DFT results

| compound | symmetry | theory | remark | result |
|---|---|---|---|---|
| ZrScCo4Al2 | P4/mmm | r2SCAN meta-GGA | - | Poisson's ratio ν<sub>H</sub> in the Hill approximation 0.276; polycrystalline longitudinal sound velocity 6.149 km/s; polycrystalline shear wave velocity 3.420 km/s; elastic Debye temperature θ<sub>D</sub> 474.5 K |
| TiTcPtAl | F-43m | DFT (PBEsol) | - | Poisson's ratio ν<sub>H</sub> in the Hill approximation 0.275 |
| FrCsMn2Br6 | P-6m2 | r2SCAN meta-GGA | not the ground state | Poisson's ratio ν<sub>H</sub> in the Hill approximation 0.304; polycrystalline longitudinal sound velocity 2.257 km/s; polycrystalline shear wave velocity 1.197 km/s; elastic Debye temperature θ<sub>D</sub> 123.2 K |
| orthorhombic Ir<sub>3</sub>Fe<sub>3</sub>Ni | Cmcm | DFT (PBEsol) | not the ground state | Poisson's ratio ν<sub>H</sub> in the Hill approximation 0.255; polycrystalline longitudinal sound velocity 5.230 km/s; polycrystalline shear wave velocity 3.000 km/s; elastic Debye temperature θ<sub>D</sub> 430.2 K |
| cubic CsLi<sub>3</sub>Nb<sub>4</sub>S<sub>12</sub> | Im-3 | MACE-MPA-0 (machine-learned potential) | - | Poisson's ratio ν<sub>H</sub> in the Hill approximation 0.305; polycrystalline longitudinal sound velocity 4.989 km/s; polycrystalline shear wave velocity 2.641 km/s; elastic Debye temperature θ<sub>D</sub> 320.3 K |
| H6K2Mn | Fm-3m | r2SCAN meta-GGA | - | Poisson's ratio ν<sub>H</sub> in the Hill approximation 0.264; polycrystalline longitudinal sound velocity 4.177 km/s; polycrystalline shear wave velocity 2.367 km/s; elastic Debye temperature θ<sub>D</sub> 320.2 K |
| Sc6Ga2N | Fm-3m | DFT (PBEsol) | - | Poisson's ratio ν<sub>H</sub> in the Hill approximation 0.220; polycrystalline longitudinal sound velocity 6.188 km/s; polycrystalline shear wave velocity 3.709 km/s; elastic Debye temperature θ<sub>D</sub> 464.3 K |
| Fe2Pt3Ni4 | C2/m | DFT (PBEsol) | - | Poisson's ratio ν<sub>H</sub> in the Hill approximation 0.319; polycrystalline longitudinal sound velocity 5.093 km/s; polycrystalline shear wave velocity 2.624 km/s; elastic Debye temperature θ<sub>D</sub> 379.0 K |
| cubic Ca<sub>2</sub>RuAlO<sub>6</sub> | Fm-3m | MACE-MPA-0 (machine-learned potential) | not the ground state | Poisson's ratio ν<sub>H</sub> in the Hill approximation 0.302; polycrystalline longitudinal sound velocity 7.721 km/s; polycrystalline shear wave velocity 4.115 km/s; elastic Debye temperature θ<sub>D</sub> 610.9 K |
| cubic TiPtCu<sub>4</sub> | F-43m | DFT (PBEsol) | - | Poisson's ratio ν<sub>H</sub> in the Hill approximation 0.323 |
| ZrAu4 | I4/mmm | DFT (PBEsol) | - | Poisson's ratio ν<sub>H</sub> in the Hill approximation 0.422 |
| Ba2HfNbO6 | Fm-3m | DFT (PBEsol) | - | Poisson's ratio ν<sub>H</sub> in the Hill approximation 0.271; polycrystalline longitudinal sound velocity 6.350 km/s; polycrystalline shear wave velocity 3.558 km/s; elastic Debye temperature θ<sub>D</sub> 490.8 K |
| cubic ScZrCoZn | F-43m | DFT (PBEsol) | - | Poisson's ratio ν<sub>H</sub> in the Hill approximation 0.362 |
| cubic BaSr<sub>3</sub>Pd | Pm-3m | DFT (PBEsol) | - | Poisson's ratio ν<sub>H</sub> in the Hill approximation 0.270 |
| Ta3Mo13 | Pm-3m | MACE-MPA-0 (machine-learned potential) | - | Poisson's ratio ν<sub>H</sub> in the Hill approximation 0.345; polycrystalline longitudinal sound velocity 6.241 km/s; polycrystalline shear wave velocity 3.032 km/s; elastic Debye temperature θ<sub>D</sub> 401.6 K |
| BaCd | Pmma | HSE06 hybrid DFT | - | Poisson's ratio ν<sub>H</sub> in the Hill approximation 0.199; polycrystalline longitudinal sound velocity 2.700 km/s; polycrystalline shear wave velocity 1.656 km/s; elastic Debye temperature θ<sub>D</sub> 160.0 K |